monoclinic HfO2 (space group P21/c, monoclinic), nitrogen replacing oxygen (N_O), O site with CN = 3, q = -1, excl. free-carrier scattering, direction-averaged
functional: r2SCAN + T-matrix and Boltzmann transport
remark: this method missed its lab check on dopants that give free carriers; the defect's scattering is probably a little low; the host's anharmonic force constants fit less well than usual
threshold defect concentration (lowering the lattice thermal conductivity at 300 K by 10%): 4.4e+20 cm⁻³

w-AlN, lanthanum replacing aluminum (La_Al), neutral charge state, isotropic average
functional: PBEsol (partly with r2SCAN force constants) + T-matrix and Boltzmann transport
remark: the same calculation in r2SCAN missed its lab check; from a small supercell, whose images affect the defect strongly
threshold defect concentration (lowering the lattice thermal conductivity at 300 K by 10%): 1.6e+18 cm⁻³
threshold defect concentration (lowering the lattice thermal conductivity at 300 K by 50%): 3.5e+19 cm⁻³

cubic MgO (space group Fm-3m, cubic), arsenic replacing oxygen (As_O), defects of charge -1, ignoring scattering from mobile carriers
functional: HSE06 (partly with r2SCAN force constants) + T-matrix and Boltzmann transport
remark: the same calculation in r2SCAN missed its lab check on dopants that give free carriers; the defect's scattering is probably a little low
threshold defect concentration (lowering the lattice thermal conductivity at 300 K by 10%): 1.5e+19 cm⁻³
threshold defect concentration (lowering the lattice thermal conductivity at 300 K by 50%): 2.5e+20 cm⁻³

wurtzite ZnO, sulfur replacing oxygen (S_O), neutral charge state, isotropic average
functional: HSE06 (partly with r2SCAN force constants) + T-matrix and Boltzmann transport
remark: the same calculation in r2SCAN missed its lab check
threshold defect concentration (lowering the lattice thermal conductivity at 300 K by 10%): 4.2e+19 cm⁻³
threshold defect concentration (lowering the lattice thermal conductivity at 300 K by 50%): 8.6e+20 cm⁻³

beta-Si3N4, oxygen replacing nitrogen (O_N), site: N 2c (3-fold axis), charge state: +1, w/o free-carrier scattering, directional avg.
functional: HSE06 (partly with r2SCAN force constants) + T-matrix and Boltzmann transport
remark: the same calculation in r2SCAN missed its lab check on dopants that give free carriers; the defect's scattering is probably a little low; this method makes the pure crystal's conductivity far too high; a defect's relative effect may be much too large
threshold defect concentration (lowering the lattice thermal conductivity at 300 K by 10%): 1.2e+20 cm⁻³

diamond (C), chlorine substitutional (Cl_C), defects of charge +1, ignoring scattering from mobile carriers
functional: r2SCAN + T-matrix and Boltzmann transport
remark: this method missed its lab check on dopants that give free carriers
threshold defect concentration (lowering the lattice thermal conductivity at 300 K by 10%): 9.7e+17 cm⁻³
threshold defect concentration (lowering the lattice thermal conductivity at 300 K by 50%): 1.4e+19 cm⁻³

c-Si, arsenic at an interstitial site (As_i), defects of charge +1, ignoring scattering from mobile carriers
functional: HSE06 (partly with r2SCAN force constants) + T-matrix and Boltzmann transport
remark: the same calculation in r2SCAN missed its lab check on dopants that give free carriers; from a small supercell, whose images affect the defect strongly
threshold defect concentration (lowering the lattice thermal conductivity at 300 K by 10%): 2.1e+18 cm⁻³
threshold defect concentration (lowering the lattice thermal conductivity at 300 K by 50%): 4.3e+19 cm⁻³

zinc-blende GeSi (space group F-43m), N on Ge's site, ordered model, neutral, 1 unpaired electron, N relaxed off the site
functional: r2SCAN + T-matrix and Boltzmann transport
remark: this method missed its lab check; leaves out scattering by the defect's spin or reorientation; the real, disordered material conducts heat much less well
threshold defect concentration (lowering the lattice thermal conductivity at 300 K by 10%): 3.9e+18 cm⁻³
threshold defect concentration (lowering the lattice thermal conductivity at 300 K by 50%): 4.7e+19 cm⁻³